Calculated properties

| formula | space group | case | method | remark | result | experimental value |
|---|---|---|---|---|---|---|
| Ga2Al2SiO8 | C2/m | (001) surface, 7.5 Å film | MACE-MPA-0+D3(BJ) (machine-learned potential) | - | surface energy 1.58 J/m² | - |
| w-AlN | - | (11-20) surface plane, 6.3 Å film | DFT-PBE | - | calculated smallest direct gap 2.763 eV | bulk AlN (wurtzite, P63mc): band gap = 6.2 eV (300 K, direct) |
| HfTi3N4 | No. 12 | (010) surface plane, 7.6 Å film | DFT-PBE | doubtful: it includes the strain energy of another functional's geometry | surface energy 2.75 J/m² | - |
| NaBiSe2 | No. 160 | (11-20) surface plane, 4.9 Å film | DFT-PBEsol | - | average nearest-neighbor distance 2.671 Å; extent of the slab's atomic coordinates along the surface normal 3.254 Å; minimum nearest-neighbour distance 2.560 Å | - |
| demicheleite-(Br) (BiSBr) | - | lead incorporated on the bismuth sublattice, 1 in 8 | DFT-PBEsol | - | calculated largest energy gap near the Fermi level 1.746 eV; calculated ε(lowest unoccupied) − ε(highest occupied) 0.000 eV | undoped BiSBr (SbSI type, Pnma): band gap = 1.88 eV |
| CdMg4Te5 | No. 8 | - | HSE06@PBE | - | calculated band gap Eg 2.47 eV | - |
| D023 HfAl3 | I4/mmm | (100) surface, 10.0 Å film | DFT-PBEsol | - | calculated band gap Eg 0.00 eV | bulk HfAl3 (I4/mmm): band gap = 0 eV (metallic, no gap) |
| Pt2Si | I4/mmm | neutral H interstitial, 24-atom cell, Si-rich | DFT-PBE | doubtful: it includes the strain energy of another functional's geometry | E_form 1.29 eV | - |
| TaGeSi | No. 153 | (0001) surface plane, 8.9 Å film | DFT-PBEsol | - | mean density of states in a window of roughly ±0.2 eV centred on EF 0.705 states/eV per atom | - |
| NiCuAl3 | P3m1 | - | EAM (force field) | - | K0 88 GPa | - |
| Ti2S3Se | No. 156 | - | optB88-vdW | - | mean density of states in a window of roughly ±0.4 eV centred on EF 0.239 states/eV per atom | - |
| Cu2HfP2 | No. 164 | (0001) surface plane, 18.2 Å film | PET-OMAD-S (machine-learned potential) | - | surface energy 0.79 J/m² | - |
| YLuSe2F2 | No. 166 | neutral vacant lutetium site, 24-atom cell | optB88-vdW | - | calculated largest energy gap near the Fermi level 2.152 eV; calculated ε(lowest unoccupied) − ε(highest occupied) 0.000 eV | - |
| NbBiCl | No. 156 | 2D sheet, 3 layers | DFT (r2SCAN) | - | mean density of states in a window of roughly ±0.2 eV centred on EF 0.511 states/eV per atom | - |
| ZrCoH3 | No. 63 | (100) surface plane, 3.5 Å film | DFT (LDA) | - | mean density of states in a window of roughly ±0.2 eV centred on EF 0.420 states/eV per atom; near-EF spin polarization -14.26 %; largest local spin magnetic moment μ_spin 1.135 Bohr magnetons | - |
| Ge2ZrTiO8 | C222 | - | hybrid DFT (HSE06) | - | calculated largest energy gap near the Fermi level 4.568 eV; calculated ε(lowest unoccupied) − ε(highest occupied) 4.568 eV | - |